Task: estimate the r²SCAN result for V2O4F (C2/c).
Answer: formation energy per atom -2.63 eV atom⁻¹

Q: What does r2SCAN+U give for magnesium metaborate (I-4, no. 82)?
A: The formation energy per atom is -2.80 eV atom⁻¹.

Task: estimate the r²SCAN result for antimony sulfide iodide (I4_1md, no. 109).
Answer: formation energy per atom -0.31 eV atom⁻¹
Experimentally, SbSI (phase not stated) has a formation enthalpy of -25.4 kcal/mol, or -0.367 eV/atom (vapour pressure measurement).

Q: What does r2SCAN+rVV10 give for Ti3O4F3 (Pmmm)?
A: The formation energy per atom is -3.46 eV atom⁻¹.

Task: estimate the r2SCAN+rVV10 result for LiAlSiSe4 (I-4, no. 82).
Answer: formation energy per atom -0.92 eV atom⁻¹

Q: What does PBE give for LuPtAu (F-43m)?
A: The formation energy per atom is -0.58 eV atom⁻¹.

Task: estimate the r²SCAN result for CoAlSi2 (I-4m2, no. 119).
Answer: formation energy per atom -0.25 eV atom⁻¹

Q: What does r²SCAN give for KAsSe2 (Cc, no. 9)?
A: The formation energy per atom is -0.70 eV atom⁻¹.

Task: estimate the r²SCAN result for PrZn (Pm-3m).
Answer: formation energy per atom -0.33 eV atom⁻¹

Q: What does r²SCAN give for K2LaIO6 (P-31c, no. 163)?
A: The formation energy per atom is -1.79 eV atom⁻¹.

Task: estimate the r²SCAN result for CuTaS2 (R3m, no. 160).
Answer: formation energy per atom -0.83 eV atom⁻¹

Q: What does r2SCAN+rVV10 give for LaLuS3 (Pnma, no. 62)?
A: The formation energy per atom is -2.44 eV atom⁻¹.